Computed values

## hexagonal Sc₅Ge₃S(101̄0) surface in P6₃/mcm, Ge-terminated, with Sc beneath
r²SCAN results
mean in-plane tensile surface stress: 1.0 N/m

## MoZn7 in Fm-3m, (100) surface, ending in half a plane of Zn over MoZn3
r²SCAN results
mean in-plane tensile surface stress: 1.3 N/m

## triclinic Sn₂H₃CPO₃Cl₂(010) surface in P1̄, H-terminated, with H, HC and SnPOCl beneath
r2SCAN+rVV10 results
mean in-plane tensile surface stress: 0.1 N/m

## tetragonal Sc₄Ni₃Zn(101) surface in P4/mmm, terminated by half a layer of NiZn, with 2 Sc beneath
r²SCAN results
mean in-plane tensile surface stress: 2.1 N/m

## clathrate-I Si(211) surface, terminated by half a layer of Si, with Si, Si, 3 Si and 2 Si beneath
r²SCAN results
mean in-plane tensile surface stress: 0.6 N/m

## monoclinic CsNH₂SO₃(100) surface in P2₁/c, H-terminated, with O beneath
r²SCAN results
mean in-plane tensile surface stress: 0.1 N/m

## Cr3Ir in Pm-3n, (111) surface, ending in half a plane of Ir over 3 Cr
r²SCAN results
mean in-plane tensile surface stress: 0.0 N/m

## AgOF in P-1, (11-1) surface, ending in AgOF over AgOF
r²SCAN results
mean in-plane tensile surface stress: 0.8 N/m

## YPd2Sb in Fm-3m, (110) surface, ending in YPd2Sb over YPd2Sb
r²SCAN results
mean in-plane tensile surface stress: 2.1 N/m

## monoclinic LiYW₂O₈(100) surface in P2/c, terminated by half a layer of Li, with O beneath
r²SCAN results
mean in-plane tensile surface stress: 1.2 N/m

## monoclinic Sc₅TiN₆(101̄) surface in C2/m, Sc₅TiN₆-terminated, with Sc₅TiN₆ beneath
r²SCAN results
mean in-plane tensile surface stress: 3.2 N/m

## rhombohedral Hf₈C₄N(0001) surface in R3̄m, terminated by half a layer of N, with 4 Hf beneath
r²SCAN results
mean in-plane tensile surface stress: 1.5 N/m

## hexagonal Sc₃Rh₃GeAs₂(101̄0) surface in P6̄2m, Sc-terminated, with As beneath
r²SCAN results
mean in-plane tensile surface stress: 3.0 N/m

## monoclinic La₆P₂Te₃S(001) surface in C2/m, terminated by half a layer of S, with La beneath
r2SCAN+rVV10 results
mean in-plane tensile surface stress: 0.4 N/m

## monoclinic HgCdTe₂(010) surface in Cm, HgCdTe₂-terminated, with HgCdTe₂ beneath
r2SCAN+rVV10 results
mean in-plane tensile surface stress: 0.3 N/m

## TaRhSn in F-43m, (100) surface, ending in half a plane of Rh over TaSn
r²SCAN results
mean in-plane tensile surface stress: 2.3 N/m

## SiTe2 in Ibam, (100) surface, ending in Te over Si
r2SCAN+rVV10 results
mean in-plane tensile surface stress: -0.1 N/m

## hexagonal ErCuSn(213̄0) surface in P6₃/mmc, terminated by half a layer of Er, with CuSn beneath
r²SCAN results
mean in-plane tensile surface stress: 0.8 N/m

## Sr2H3I in P-3m1, (10-11) surface, ending in half a plane of H over H and Sr2I
r²SCAN results
mean in-plane tensile surface stress: 0.2 N/m

## tetragonal CsAl(NH₂)₄(001) surface in P4/n, terminated by 4 H, with Cs beneath
r2SCAN+rVV10 results
mean in-plane tensile surface stress: 0.1 N/m

## CrB-type SrGe(001) surface, SrGe-terminated, with SrGe beneath
r²SCAN results
mean in-plane tensile surface stress: 1.4 N/m

## triclinic C₁₈H₃₂MnN₂O₈P₂(010) surface in P1̄, H-terminated, with H, CH (out of CH₂O), 2 H (out of C₂H₃), H, C₂H (out of C₂H₃), CO, HO (out of CH₂O), H, P and 2 H beneath
r2SCAN+rVV10 results
mean in-plane tensile surface stress: 0.0 N/m

## BS2 in P21/c, (100) surface, ending in S over 2 S
r2SCAN+rVV10 results
mean in-plane tensile surface stress: 0.0 N/m

## wolframite-type InVO4 in P2/c, (001) surface, ending in O over O
r²SCAN results
mean in-plane tensile surface stress: 1.4 N/m